[GFN1-xTB (tight binding)] trigonal ordered Sn0.25Si0.75 [P3m1]: V/N = 24 A^3/atom
[MACE-MPA-0 (machine-learned potential)] Pb6C5Ge [P31m]: V/N = 21 A^3/atom
[MACE-MPA-0 (machine-learned potential)] NiPd3Ge4 [Pm], +2.4% biaxial strain in the (001) plane: V/N = 16 A^3/atom
[SevenNet-0 (machine-learned potential)] tetragonal RuCoAl2 [P4/mmm]: V/N = 13 A^3/atom